Computed values

Within r2SCAN+SOC, the (100) surface of BaZnAlSi<sub>2</sub> (I-4m2) (6.7 Å thick layer) is found to have a specific surface energy of 0.72 J m-2.